| formula | system | functional | remark | result |
|---|---|---|---|---|
| amorphous InGaZnO4 with a low mass density of 5.53 g cm⁻³ | Zn atom (bonded to 5 O; 3.75 Å from the defect) at an O vacancy (charge +2; the missing O was bonded to 2 In, 1 Ga and 1 Zn; nearest metals Ga at 2.2 Å, In at 2.3 Å, In at 2.6 Å, Zn at 3.7 Å and Zn at 3.7 Å) | r2SCAN | such values missed their lab check; a learned potential made the glass; includes a lasting rearrangement of the glass; the sign means little, as η is near 1 | C_Q (e²qQ/h) of ⁶⁷Zn -18.4 MHz; asymmetry parameter η of the electric field gradient tensor 0.97 |
| amorphous indium gallium zinc oxide with an atomic ratio of In:Ga:Zn = 1:3:6 | Zn atom (bonded to 4 O at 1.97 to 2.17 Å), pristine, quenched model 2 | r2SCAN with semicore states | such values missed their lab check; a learned potential made the glass | C_Q (e²qQ/h) of ⁶⁷Zn -25.6 MHz |
| amorphous In-Ga-Zn oxide (In:Ga:Zn = 5:1:6) | Zn atom (bonded to 4 O at 1.98 to 2.08 Å), defect-free, quenched sample 4 | r2SCAN with semicore states | such values missed their lab check; a learned potential made the glass | C_Q (e²qQ/h) of ⁶⁷Zn 12.9 MHz |
| amorphous In-Zn-O with In:Zn = 1:3 | Zn atom (bonded to 5 O at 1.92 to 2.33 Å), pristine, quenched model 3 | r2SCAN with semicore states | such values missed their lab check; a learned potential made the glass | C_Q (e²qQ/h) of ⁶⁷Zn 18.4 MHz |
| amorphous indium gallium zinc oxide with an atomic ratio of In:Ga:Zn = 1:1:4 | Zn atom (bonded to 4 O; 3.23 Å from the defect) at an O vacancy holding one H (charge -1; as H on metal; the missing O was bonded to 1 Ga and 2 Zn; nearest metals Ga at 1.9 Å, Zn at 2.0 Å, Zn at 2.5 Å, Zn at 3.5 Å and Zn at 3.6 Å) | HSE06 on r2SCAN geometries | such values missed their lab check; a learned potential made the glass; metals trap two of the electrons, and in HSE06 such forms are almost never as stable as charge +1; includes a lasting rearrangement of the glass | C_Q (e²qQ/h) of ⁶⁷Zn 14.1 MHz |
| amorphous Ga-Zn-O with Ga:Zn = 1:2 | Zn atom (neighbours O at 1.91, 1.92 and 1.95 Å; H at 1.66 Å; nearest metal Zn at 2.81 Å; 1.66 Å from the defect) at an O vacancy holding two H (charge 0; as two H on metals; the missing O was bonded to 2 Ga and 1 Zn; nearest metals Ga at 1.8 Å, Zn at 2.0 Å, Zn at 2.5 Å, Zn at 2.6 Å and Zn at 3.5 Å) | r2SCAN | such values missed their lab check; a learned potential made the glass; includes a lasting rearrangement of the glass | C_Q (e²qQ/h) of ⁶⁷Zn 13.6 MHz; asymmetry parameter η of the electric field gradient tensor 0.40 |
| amorphous In-Zn oxide (In:Zn = 1:1) | Zn atom (neighbours O at 1.84, 1.87 and 1.91 Å; nearest metal Zn at 3.02 Å; 3.52 Å from the defect) at interstitial H (charge +1; as a hydroxyl; nearest metals Zn at 2.3 Å, Zn at 2.5 Å, In at 2.6 Å, Zn at 2.9 Å and In at 2.9 Å) | LAK on r2SCAN geometries | such values missed their lab check; a learned potential made the glass | C_Q (e²qQ/h) of ⁶⁷Zn 52.7 MHz; asymmetry parameter η of the electric field gradient tensor 0.40 |
| amorphous indium gallium zinc oxide with an atomic ratio of In:Ga:Zn = 1:1:2 | Zn atom (bonded to 4 O; 2.95 Å from the defect) at an O vacancy holding two H (charge 0; as two H on metals; the missing O was bonded to 2 In and 2 Zn; nearest metals Zn at 1.8 Å, In at 2.2 Å, In at 2.4 Å, Zn at 3.0 Å and Ga at 3.4 Å) | r2SCAN | such values missed their lab check; a learned potential made the glass | C_Q (e²qQ/h) of ⁶⁷Zn 38.1 MHz; asymmetry parameter η of the electric field gradient tensor 0.24 |